First-principles data

SiO2 (amorphous, F coverage 4.1 nm⁻²), etch step (*O)SiF3 + FNO(g) → *ONO + SiF4(g) (FNO breaking the last Si-O back bond; once the site has reacted with 1 HF), at the Si that starts bonded to F at 1.56, F at 1.57, F at 1.57 and O at 1.61 Å, whose 1.61 Å bond breaks, 1.45 nm² cell | r²SCAN+rVV10 (remark: not checked against measurements; one patch of a glass that a learned potential made; one site of one small amorphous model; the surface is metastable, as it has a lower form) | energy change on adsorption of the intact reactant (negative if bound) -0.23 eV | reaction energy from separated reactants to separated products -0.08 eV | energy of the separated products relative to the separated reactants for the best site found -0.17 eV | ΔE (separated reactants → adsorbed products) -0.38 eV | desorption energy of the gas-phase product 0.29 eV
fluorine-passivated Si0.5Ge0.5(100)-2×1 surface with a single F bonded to every dimer atom, etch step (*Ge)(*GeF)(*Si)SiF + HF(g) → (*Ge)(*GeF)SiF2 + *SiH (HF breaking the Si-Si back bond), at the Si that starts bonded to F at 1.59, Si at 2.35, Ge at 2.39 and Ge at 2.47 Å, whose 2.35 Å bond breaks, 1.22 nm² cell | rev-vdW-DF2//r²SCAN+rVV10 (remark: not checked against measurements; one random arrangement of the alloy) | energy change on adsorption of the intact reactant (negative if bound) -0.52 eV | ΔE_rxn from isolated reactants to product -0.78 eV
hydrogen-terminated silicon (110) with one Si-H bond per top-layer atom, etch step (*Si)(*SiH)2SiCl + HCl(g) → (*SiH)2SiCl2 + *SiH (HCl breaking the Si-Si back bond), 1.25 nm² cell | rev-vdW-DF2//r²SCAN+rVV10 (remark: not checked against measurements) | energy change on adsorption of the intact reactant (negative if bound) -0.18 eV | ΔE_rxn from isolated reactants to product -0.44 eV
H-terminated GaN(0001) apart from the reaction site, reaction InCH3(g) + NH2* → NH(InH(CH3))* (insertion in a surface bond) at a surface Ga atom, H on three top atoms in four, a neighbouring Ga bears H, 1.05 nm² cell | RPBE//r²SCAN+rVV10 (remark: not checked against measurements; the surface rearranged as it relaxed) | energy of adsorption before reaction, with negative values for bound states -1.74 eV | energy of reaction, from isolated reactants to product -0.52 eV
clean (001) surface of GaAs in the c(4×4)β structure, reaction H2O(g) → OH* + H* (dissociative adsorption) at the two atoms of one dimer (bare As and bare As), the dimer is the middle one of its block, 1.28 nm² cell | r²SCAN+rVV10 (remark: not checked against measurements) | energy of adsorption before reaction, with negative values for bound states -0.28 eV | energy of reaction, from isolated reactants to product 1.22 eV
clean Si(001)-2×1 with a single P atom at the nearest non-bonded equivalent surface site, reaction SiH4(g) → SiH3* + H* (dissociative adsorption) at the two atoms of one dimer (bare Si and bare Si), 2.36 nm² cell | r²SCAN+rVV10 (remark: not checked against measurements) | energy of adsorption before reaction, with negative values for bound states -0.36 eV | energy of reaction, from isolated reactants to product -2.32 eV
hydroxylated monoclinic HfO2(-111), with 2.3 terminal OH and 2.3 bridging OH per nm², reaction O-H* + Si(nPr)Cl3 → O-Si(nPr)Cl2* + HCl (first ligand exchange), 1.31 nm² cell | ωB97M-V//r²SCAN+rVV10 (remark: not checked against measurements; that state lies past the path's highest saddle) | energy of adsorption before reaction, with negative values for bound states -1.51 eV
GaF3(01-12) surface at its five-coordinated site, ligand transfer F* + Si(CH3)4 → CH3* + SiF(CH3)3, which hands CH3 to a top Ga atom (originally bonded to 5 F), 2.01 nm² cell | HSE06-D3(BJ)//r²SCAN+rVV10 (remark: not checked against measurements) | energy of adsorption before the reaction step (negative if bound) -0.98 eV | reaction energy from the separated reactants to the separated products -0.05 eV | ΔE_rxn (separated reactants → adsorbed products, before desorption) -1.44 eV | E_des of the gaseous product 1.39 eV
Ge(110):H, reaction Ge2H6(g) + H* → GeH3* + GeH4(g) (exchange with a surface group; the molecule's Ge atom gives one of its own H atoms to the leaving group, and takes the surface's) at a surface Ge atom, 1.36 nm² cell | r²SCAN+rVV10 (remark: not checked against measurements) | energy of adsorption before reaction, with negative values for bound states -0.24 eV | reaction energy from separated reactants to separated products -0.22 eV | ΔE_rxn from the separated reactants to the adsorbed products, prior to desorption -0.36 eV | product desorption energy 0.14 eV
hydroxylated wurtzite ZnO(0001) with 5.6 bridging OH/nm², reaction O-H* + SnMe(NMe2)3 → O-SnMe(NMe2)2* + HNMe2 (first ligand exchange), 1.08 nm² cell | r²SCAN+rVV10 (remark: not checked against measurements; the polar slab has an unscreened field) | energy of adsorption before reaction, with negative values for bound states -2.08 eV | reaction energy from separated reactants to separated products -1.78 eV | ΔE_rxn from the separated reactants to the adsorbed products, prior to desorption -2.31 eV | product desorption energy 0.53 eV
β-Si3N4(0001) with 6.0 NH2 and 6.0 NH per nm², reaction N-Hf(NH2)2(NMe2)* + NH3 → N-Hf(NH2)3* + HNMe2 (co-reactant's ligand exchange; following N-H* + Hf(NMe2)4 → N-Hf(NMe2)3* + HNMe2 and then N-Hf(NMe2)3* + NH3 → N-Hf(NH2)(NMe2)2* + HNMe2 and then N-Hf(NH2)(NMe2)2* + NH3 → N-Hf(NH2)2(NMe2)* + HNMe2; the grafted Hf is bonded to one N, one NH and one NH2 of the surface), 1.50 nm² cell | RPBE//r²SCAN+rVV10 (remark: not checked against measurements) | energy of adsorption before reaction, with negative values for bound states -0.45 eV | reaction energy from separated reactants to separated products -0.38 eV | overall reaction energy at the best site found, separated reactants to separated products -0.22 eV | ΔE_rxn from the separated reactants to the adsorbed products, prior to desorption -0.10 eV | product desorption energy -0.29 eV
4H-SiC(0001), with one H on each top Si atom, reaction Si-H* + SiMe3(NMe2) → Si-SiMe3* + HNMe2 (ligand exchange on a hydrogen-ended surface), 0.98 nm² cell | ωB97M-V//r²SCAN+rVV10 (remark: not checked against measurements; on the hexagonally stacked one of this polytype's two terraces) | energy of adsorption before reaction, with negative values for bound states -0.52 eV | reaction energy from separated reactants to separated products 0.78 eV | ΔE_rxn from the separated reactants to the adsorbed products, prior to desorption 0.43 eV | product desorption energy 0.35 eV